First-principles data

formula; symmetry; method; lowest zone-center optical phonon frequency (negative if imaginary) [1/cm]
Ba5AuAg4; P4/mmm; PBEsol; 23.08